DFT results

- SiH₂I(ads) → SiH₂(ads) + I(ads) on Si-terminated RhSi(011) (MnP type, axes b < a < c): r2SCAN+rVV10//rev-vdW-DF2 (remark: the same calculation in rev-vdW-DF2 missed its lab check) activation barrier from the adsorbed reactant 0.11 eV
- elementary step Ru(PF₂)₂(PF₃)* + * → Ru(PF₂)(PF₃)* + PF₂* on Ru(0001): optB88-vdW//rev-vdW-DF2 (remark: the same calculation in rev-vdW-DF2 missed its lab check; a ligand is bound by another atom than usual) activation barrier from the adsorbed reactant 0.80 eV
- MoO(OH)Cl* → MoO(OH)* + Cl* on the Mo/N-terminated β-Mo₂N(001) surface: optB88-vdW//rev-vdW-DF2 (remark: the same calculation in rev-vdW-DF2 missed its lab check) activation barrier from the adsorbed reactant 0.11 eV
- loss of one F atom from adsorbed CCCC(CF)O to the surface, forming CCCC(C)O* and F*, on Al-terminated CuAl₂(001) (θ phase): RPBE//rev-vdW-DF2 (remark: the surface itself rearranges) activation barrier from the adsorbed reactant 0.04 eV
- HF(a) → F(a) + H(a) on the Mo(110) surface predosed with oxygen to a coverage of 10.7 atoms/nm², 1.12 nm² cell: optB88-vdW//rev-vdW-DF2 (remark: the same calculation in rev-vdW-DF2 missed its lab check on clean surfaces' barriers; the layer has a lower arrangement that the search missed) activation barrier from the adsorbed reactant 0.80 eV, energy of the transition state relative to the gas-phase reactant 0.36 eV, energy of the transition state less that on the clean surface, both relative to the gas 0.57 eV
- process Ti(NH₂)F₂(a) → Ti(HF)(NH)F(a) at the N/Ti-terminated TiN(100) surface: rev-vdW-DF2 (remark: this method missed its lab check; only an estimate, as no saddle converged) activation barrier from the adsorbed reactant 2.29 eV
- the reaction CH3NH2* → CH3* + NH2* on Al/Co-terminated CoAl(110): optB88-vdW//rev-vdW-DF2 (remark: the same calculation in rev-vdW-DF2 missed its lab check) activation barrier from the adsorbed reactant 2.05 eV, energy of the transition state relative to the gas-phase reactant 0.96 eV
- dissociation of adsorbed cyclo[CH₂CH₂CH₂CH₂CH₂CH₂CH₂CH₂] into cyclo[CH₂CH₂CH₂CH₂CH₂CH₂CH₂CH]* and H* on Rh(211): RPBE//rev-vdW-DF2 (remark: the reactant is unbound in this method, so this means little) activation barrier from the adsorbed reactant 0.55 eV
- CH₃CH₂OH* dissociation to CH₃CH₂O* + H* at the (110) surface of tungsten: rev-vdW-DF2 (remark: this method missed its lab check) activation barrier from the adsorbed reactant 0.31 eV, energy of the transition state relative to the gas-phase reactant -0.66 eV
- CF₂C(O)CCO* dissociation to CFC(O)CCO* + F* at the (111) surface of copper: r2SCAN+rVV10//rev-vdW-DF2 (remark: the same calculation in rev-vdW-DF2 missed its lab check) activation barrier from the adsorbed reactant 0.51 eV
- reaction Ir(acac)3* → Ir(CH3C(O)CC(CH3)O)(acac)2* + H* on Ir(111) precovered with 1.2 acac per nm², 1.61 nm² cell, acac: acetylacetonate: rev-vdW-DF2 (remark: this method missed its lab check on clean surfaces' barriers) activation barrier from the adsorbed reactant 0.30 eV, energy of the transition state less that on the clean surface, both relative to the gas 0.34 eV
- loss of one H atom from adsorbed CH₃CNHCH₂ to the Ni/Si-terminated NiSi(111) surface, leaving CH₃CNCH₂* and H*: optB88-vdW//rev-vdW-DF2 (remark: the same calculation in rev-vdW-DF2 missed its lab check) activation barrier from the adsorbed reactant 1.12 eV
- scission of SiClN(CH₃)₂* into SiN(CH₃)₂* and Cl* on the (011) face of PtSi terminated by Si (axes b < a < c): optB88-vdW//rev-vdW-DF2 (remark: the same calculation in rev-vdW-DF2 missed its lab check) activation barrier from the adsorbed reactant 0.74 eV
- the reaction CH3CH(CH3)C(CH3)CH3* → CH3C(CH3)C(CH3)CH3* + H* on Ru/Si-terminated CsCl-type RuSi(110): rev-vdW-DF2 (remark: this method missed its lab check) activation barrier from the adsorbed reactant 0.32 eV
- CH(ads) → C(ads) + H(ads) on Ni(111): r2SCAN+rVV10//rev-vdW-DF2 (remark: the same calculation in rev-vdW-DF2 missed its lab check) activation barrier from the adsorbed reactant 1.27 eV
- the reaction Ta((CH3)3CNH)(NH2)* → Ta(NH2)* + (CH3)3CNH* on N-terminated ε-TaN(10-11): RPBE//rev-vdW-DF2 activation barrier from the adsorbed reactant 0.67 eV